First-principles data

Task: estimate the CCSD(T)//ωB97X-D3(BJ) result for the gas-phase protolysis of the aluminum complex Al(CH$_{3}$CH(CH$_{3}$)O)(CH$_{3}$)F by HF to give Al(CH$_{3}$CH(CH$_{3}$)O)F$_{2}$ + CH$_{4}$ (remark: the same calculation in ωB97M-V missed its lab check on activation energies).
Answer: singlet TS enthalpy relative to isolated reactants (T = 298 K) -13.3 kJ mol⁻¹

Task: estimate the HSE06 on r²SCAN geometries result for an O atom (bonded to 1 Ga and 3 Zn; 2.99 Å from the defect) at interstitial H (charge -1; as H on metal; nearest metals Zn at 1.6 Å, Zn at 1.8 Å, Zn at 3.1 Å, Zn at 3.2 Å and Ga at 3.3 Å) in amorphous ternary oxide containing gallium and zinc in a mole ratio of 1 to 5 (remark: such values missed their lab check; a learned potential made the glass; usually not the lowest form at this charge).
Answer: NQCC C_Q for ¹⁷O 2.76 MHz

Q: What does r2SCAN give for BAs (F-43m) with Te on 3.12% of the As sites (1.1×10²¹ cm⁻³) (periodic array of neutral dopants, at the undoped r2SCAN lattice, no spin-orbit coupling) (remark: not checked against measurements)?
A: The scattering potential of the dopant for conduction electrons (product of cell volume and r.m.s. matrix element, wave vector change 0.66 Å⁻¹, 0.01 eV from the band edge) is 27 eV Å³.

Q: What does rev-vdW-DF2 give for the bond-breaking step CH$_{3}$OH* → CH$_{3}$* + OH* on Rh(211) with a pre-adsorbed (EtCp) layer of 1.7 nm⁻² (in-plane cell area 1.78 nm²) (remark: a lower path, on which other bonds change too, may exist)?
A: The TS C···O distance (bond cleavage) is 2.08 Å, the ν$_{imag}$ of the transition state (magnitude, slab frozen) is 539 1/cm, the total net Bader charge of the adsorbed species in the TS geometry is -0.24 e and the zero-point energy correction to the forward activation energy is -0.12 eV.

Task: estimate the HSE06-D3(BJ)//r²SCAN+rVV10 with a ωB97M-V cluster correction result for the etch step (*Si)GeF3 + *Ge-F → *Si + *Ge + GeF4(g) (GeF4 leaving, with a neighbour's F; once the site has reacted with 2 F2) on Si0.5Ge0.5(100)-(2×1), with one F on each dimer atom (at the Ge that starts bonded to F at 1.70, F at 1.76, F at 1.76, F at 2.27 and Si at 2.37 Å, whose 2.37 Å bond breaks, 1.22 nm² cell) (remark: not checked against measurements; may include the relief of strain in an etched pit; one random arrangement of the alloy).
Answer: ΔE$_{rxn}$ to the adsorbed (pre-desorption) products 1.41 eV

Task: estimate the RPBE on rescaled r²SCAN geometries result for the P$_{\mathrm{i}}$ defect in TiN in Fm-3m, No. 225 (kick-out configuration with P on the N site, in equilibrium with 1 bar P2, provided no compound precipitates) (remark: not checked against measurements; the small cell strains the interstitial, raising its energy).
Answer: base-10 logarithm of the solid solubility of phosphorus at 100 °C in atoms per matrix atom -101.0, base-10 logarithm of the solid solubility of phosphorus at 400 °C in atoms per matrix atom -57.9 and base-10 logarithm of the solid solubility of phosphorus at 800 °C in atoms per matrix atom -37.9

Task: estimate the LAK on r²SCAN geometries result for a Ga atom (bonded to 5 O at 1.84 to 2.08 Å) in amorphous InGaZnO_x (In/Ga/Zn molar ratio 5/1/6) (defect-free, melt-quenched sample 5) (remark: such values missed their lab check; a learned potential made the glass).
Answer: ⁷¹Ga quadrupole coupling C_Q (eQV_zz/h) 12.7 MHz

Task: estimate the PBEsol result for GaN with dual cation substitution by Li (12.5%) and P (12.5%) in the layered-hexagonal (h-BN-type) phase, layers held planar (zero external stress, random alloy modelled by one Ga$_{36}$Li$_{6}$P$_{6}$N$_{48}$ SQS) (remark: not checked against measurements).
Answer: relative energy with respect to the wurtzite phase 333.8 meV per formula unit